O at the Σ19 (331)[1-10] symmetric tilt grain boundary in fcc Cu, one solute atom per 1.11 nm²
functional: r²SCAN
remark: not checked against measurements
ΔE_seg,FS from interstitial bulk Cu, minimum-energy site on either fracture surface, negative if bound: -2.15 eV